Calculated properties

[r2SCAN+rVV10] orthorhombic Sr4GaSi3 in No. 25: crystal density = 3.71 g cm⁻³, ΔE vs. competing phases = 4 meV per atom, cohesive energy Ec = 3.72 eV atom⁻¹, DOS at EF = 0.25 per eV per atom
[DFT (r2SCAN)] rhombohedral CdUO4 in No. 166: crystal density = 9.12 g cm⁻³, cohesive energy Ec = 5.62 eV atom⁻¹
[DFT (r2SCAN)] tetragonal Ca3Zr2O7 in No. 139: crystal density = 4.06 g cm⁻³, ΔE vs. competing phases = 177 meV per atom, cohesive energy Ec = 6.49 eV atom⁻¹
[DFT (r2SCAN)] cubic BiRhTe in No. 198: crystal density = 10.31 g cm⁻³, ΔE vs. competing phases = -73 meV per atom, cohesive energy Ec = 3.75 eV atom⁻¹; vs experiment: BiRhTe (pyrite type): density 10.61 g/cm³ (298 K, X-ray density)
[DFT (PBEsol)] triclinic AgSnF6 in No. 2: crystal density = 4.66 g cm⁻³, ΔE vs. competing phases = -28 meV per atom
[r2SCAN+U] YbMnO3 in Pnma: crystal density = 8.37 g cm⁻³, ΔE vs. competing phases = 25 meV per atom, DOS at EF = 0.65 per eV per atom
[r2SCAN+rVV10] tetragonal CuZn2AlTe4 in No. 121: crystal density = 5.51 g cm⁻³, ΔE vs. competing phases = 0 meV per atom, cohesive energy Ec = 3.12 eV atom⁻¹
[r2SCAN+U] NiTiWO6 in P42nm: crystal density = 6.67 g cm⁻³, ΔE vs. competing phases = 33 meV per atom